Calculated properties

formula; symmetry; system; theory; ∫(ρ↑ − ρ↓) dV over the atom's Voronoi cell [electrons]; PAW-sphere p spin population of the atom [electrons]; atomic d spin population ρ_d (PAW sphere) [electrons]
monoclinic HfO2; P21/c; interstitial Rh, charge +2, spin 1/2, about Ci symmetry, nucleus: Hf with 7 O at 2.02 to 2.29 Å, 4.72 Å from the atom with the most spin, mean of 2 alike; HSE06; 0.005; 0.001; 0.004